Simulation summary

a-InGaO (In:Ga = 1:2), Ga atom (bonded to 4 O; 3.62 Å from the defect) at an O vacancy holding two H (charge 0; as two H on metals; the missing O was bonded to 2 Ga; nearest metals Ga at 1.7 Å, Ga at 1.9 Å, Ga at 2.6 Å, In at 3.4 Å and In at 3.5 Å)
functional: r2SCAN meta-GGA
remark: such values missed their lab check; a learned potential made the glass; includes a lasting rearrangement of the glass
⁷¹Ga quadrupole coupling C_Q (eQV_zz/h): 19.9 MHz
ηQ: 0.38

perovskite (SrTiO₃)_8 containing 4 Sr-site Bi and 4 Ti-site Sc, one SQS realization, stress-free, space group Cc, pseudocubic lattice axes a ≤ b ≤ c, monodomain at 0 K, mechanically clamped
functional: r2SCAN+rVV10 with PBEsol's Born charges and ε∞
remark: this method missed its lab check; the cell is polar, so this may be a frozen ferroelectric's response; omits the quantum motion that keeps real SrTiO3 non-polar
⟨εs⟩: 44.2
static dielectric constant along a: 59.6
zero-frequency dielectric constant for E ∥ b: 36.5
static εr along c: 36.5

reaction in water in which peracetic acid oxidizes the Si–Si bond of Si(OH)₃–SiH₂OH (a molecular model of silicon), 3 additional explicit water molecules, 1 M etchant, stepwise oxidation
functional: ωB97M-V/C-PCM//B3LYP-D4
remark: this method missed its lab check; the change with temperature is unreliable; a lower path may exist
log10 of the per-bond transition state theory rate in s⁻¹ at 80 °C in 1 M etchant: -3.4

w-AlN, Ge–S complex (Ge_Al–S_N), charge +1, spin 1/2, about Cs symmetry, nucleus: S with 3 Al at 2.23 to 2.27 Å and 1 Ge at 2.34 Å, part of the defect, 2.34 Å from the atom with the most spin
functional: HSE06 hybrid DFT
remark: this charge is never the stable one; the isotropic part lacks core polarization
³³S hfcc a_iso: -0.62 MHz
uniaxial hyperfine constant (A∥ − a)/2 of sulfur-33: -0.33 MHz

ordered AlSb₀.₁₂₅As₀.₈₇₅ (F4̄3m, No. 216), substitutional Mo on the Al site (Mo_Al), ordered alloy, 16e Wyckoff site, mixed As3Sb1 coordination shell, average bond length 2.49 Å
functional: r2SCAN meta-GGA
remark: the spin is unsure
unpaired-spin count for q = +1: 2
unpaired-spin count for q = 0: 3
Mo local moment for q = +1 (PAW sphere): 1.77 μ_B
Mo local moment for q = 0 (PAW sphere): 2.32 μ_B

aminated monoclinic HfO₂(001) with 3.8 bridging NH₂ and 3.8 bridging OH per nm², band of the O-H stretch of hydrogen-bonded OH bonded to two Hf (the higher in wavenumber of 2 such; one mode per cell) at the reacting site after the step N-H* + HfCl4 → N-HfCl3* + HCl, simulation cell of 1.1 nm²
functional: rev-vdW-DF2
remark: the product may have lower forms
average length of the bonds undergoing the stretching vibration: 1.020 Å

Si₂CN₄ (Aea2, No. 41), substitutional Zn on the C site (Zn_C)
functional: DD-RSH-CAM
remark: a charge may not be stable; the carriers may be the host's own
triple donor level (3+/2+) above Ev: 1.02 eV
triple donor level (3+/2+) below Ec: 6.44 eV
double donor level (2+/+) above Ev: 1.09 eV
double donor level (2+/+) below Ec: 6.36 eV
transition level (2-/4-) above Ev: 7.37 eV
transition level (2-/4-) below Ec: 0.09 eV

zinc blende GaP, substitutional Zr on the Ga site (Zr_Ga), overall spin moment 1 μB when the defect charge is 0, 2 μB when it is -1
functional: HSE06 hybrid DFT
remark: such values missed their lab check
emission FWHM at 0 K for electron capture in charge state 0: 0.11 eV
PL FWHM (0 K, hole capture, initial charge -1): 0.11 eV

cubic Y₂O₃, Hf–O complex (Hf_Y–Oᵢ), charge +1, C1 symmetry, local vibrational mode: the only one, mainly a stretch of O-O
functional: PBEsol at r2SCAN's lattice
remark: its lab check passed, but had no case like this
harmonic frequency: 906 cm^-1

interstitial O near the interface of amorphous ZrO2 on amorphous Al2O3, 1.5 Å into the amorphous Al2O3 from interface 1, bonded to 1 Al + 3 Zr at charge +2, bonded to 3 Al + 1 Zr at charge -2
functional: HSE06 hybrid DFT
remark: one site in one model; a metastable level; the defect moves or rebonds away from this site; its depth differs with its charge; this method missed its lab check
thermodynamic charge-state transition energy (+2/+1) measured from the valence band top of amorphous ZrO₂: 1.60 eV
trap level (+2/+1) below EC of a-ZrO₂: 3.46 eV
thermodynamic charge-state transition energy (+2/+1) measured from the valence band top of amorphous Al₂O₃: 1.60 eV
trap level (+2/+1) below EC of a-Al₂O₃: 3.84 eV

amorphous-phase SrTiO₃, reaction Sr-O + NH3 → Sr-NH2 + H-O of one molecule with one Sr-O bond, at one 2.41 Å bond chosen for a low-lying TS, where the attacked Sr has 7 O neighbors and the leaving O has 2 Ti and 1 Sr, at 106° and 159° to the bond
functional: transition-state theory on r2SCAN+rVV10
remark: not checked against measurements; a learned potential made the glass; other bonds change too; the search is unsure in glasses with a metal; rough, as the saddle's unstable mode wasn't resolved; the attacked bond doesn't fully break; no tunnelling or back reaction
log10 of the reaction rate per bond in s⁻¹ at 400 °C, in equilibrium with the gas at 1 bar: 1.2
log10 of the reaction rate per bond in s⁻¹ at 900 °C, in equilibrium with the gas at 1 bar: 2.6

CH₄ on GaAs(110) where each outermost Ga holds one OH and each outermost As holds one H, associative (non-dissociative) adsorption at 0.74 nm⁻²
functional: r2SCAN+rVV10
remark: the surface is metastable, as it has a lower form
substrate deformation energy E_def,sub: 0.01 eV
adsorbate preparation energy: 0.00 eV
interaction energy (E_int) of the distorted fragments, adsorbate and surface: -0.16 eV
adsorption energy contribution from nonlocal vdW correlation: -0.09 eV
zero-point energy change upon adsorption (ΔZPE): 0.03 eV
maximum harmonic frequency of the adsorbate: 3139 cm^-1